Calculated properties

compound; symmetry; system; theory; remark; classical activation energy for electron capture at charge 0, from the CC diagram [eV]; electron capture barrier from Marcus theory (initial charge state 0) [eV]
monoclinic HfO2; P21/c; La on Hf's site next to a vacancy of O, on the O site with 3 Hf neighbours at a mean 2.08 Å, net spin 1 μB at charge 0 and 0 μB at charge -1; HISS; such barriers missed their lab check, and real ones can be far lower; 0.04; 0.03